Simulation summary

DFT (r2SCAN) gives wurtzite ZnO doped with Ge (4.17% of cation sites), charge-compensated by cation vacancies (4.17% of cation sites) (0 GPa, Zn44Ge2O48 quasirandom supercell, single configuration) (remark: the same calculation in HSE06 missed its lab check) a calculated band gap (counting any defect levels) of 1.08 eV.
r2SCAN+rVV10 predicts that Pbcn Hf0.5Zr0.5O2 with 6.25% W on the cation sublattice and 3.12% of the cation sites left vacant for charge compensation (0 GPa, Zr15Hf14W2O64 quasirandom supercell, single configuration) (remark: not checked against measurements) has a calculated band gap (counting any defect levels) of 3.15 eV.
HSE06 on r2SCAN+rVV10 geometries predicts that antipolar orthorhombic (Pbca) Hf0.5Zr0.5O2 doped with 6.25 cat.% Ce (0 GPa, Hf15Zr15Ce2O64 quasirandom supercell, single configuration) (remark: not checked against measurements) has a calculated band gap (counting any defect levels) of 4.14 eV.
r2SCAN+rVV10 gives Al/Nb co-substituted Pca2₁ HfO2 (Al on 6.25% of cation sites, Nb on 6.25% of cation sites) ((001)-oriented film at -2% biaxial strain, single Hf28Al2Nb2O64 special quasirandom structure) (remark: not checked against measurements) a calculated band gap (counting any defect levels) of 3.58 eV.
DFT (r2SCAN) gives HfO2 in the polar orthorhombic phase (space group Pca2_1, No. 29) with uncompensated V_O on 3.12% of O sites (Hf32O62 supercell, -2% biaxial strain in the (111) film plane) (remark: not checked against measurements) a calculated band gap (counting any defect levels) of 1.66 eV.
r2SCAN+rVV10 gives w-Al0.67Sc0.33N with 4.17% of the anion sites occupied by C and 4.17% by O (0 GPa, Al32Sc16C2N44O2 quasirandom supercell, single configuration) (remark: the same calculation in HSE06 missed its lab check) a calculated band gap (counting any defect levels) of 2.83 eV.
DFT-LDA predicts that polar orthorhombic (Pca21) ZrO2 with Mg on 3.12% of the cation sites and Ta on 6.25% of the cation sites (stress-free, one quasi-random Zr29Ta2MgO64 cell) (remark: not checked against measurements) has a calculated band gap (counting any defect levels) of 3.61 eV.
HSE06 on r2SCAN+rVV10 geometries predicts that polar orthorhombic (Pca21) HfO2 with Yb on 12.5% of the cation sites and compensating vacancies on 3.12% of the O sites (σ = 0, Hf28Yb4O62 SQS (one configuration), lowest path found for P reversal of 32 f.u., no constraint on the path) (remark: 4f levels left out) has a calculated band gap (at the transition state) of 5.68 eV.
DFT (r2SCAN) gives polar o-ZrO2 with 12.5% of the cations replaced by Ce ((001)-oriented film at +2% biaxial strain, single Zr28Ce4O64 special quasirandom structure) (remark: not checked against measurements) a calculated band gap (counting any defect levels) of 2.19 eV.
HSE06 on r2SCAN+rVV10 geometries gives wurtzite ZnO with Mg on 50% of the cation sites ((0001) film at 0% biaxial strain, one quasi-random Zn24Mg24O48 cell, lowest unconstrained path found for polarization reversal in 48 formula units) a calculated band gap (at the transition state) of 3.72 eV.
r2SCAN+rVV10 gives zb-GaN:Zn,Nb with Zn on 16.7% and Nb on 8.33% of cation sites (0 GPa, Ga36Zn8Nb4N48 quasirandom supercell, single configuration) (remark: the same calculation in HSE06 missed its lab check) a calculated band gap (counting any defect levels) of 0.79 eV.
HSE06 on r2SCAN+rVV10 geometries gives polar orthorhombic (Pca21) Hf0.5Zr0.5O2 with Al on 6.25% of the cation sites and compensating vacancies on 1.56% of the O sites ((111) film at -1% biaxial strain, one quasi-random Hf15Zr15Al2O63 cell, uniform polarization reversal with the polar and spacer layers swapping roles) a calculated band gap (at the transition state) of 5.18 eV.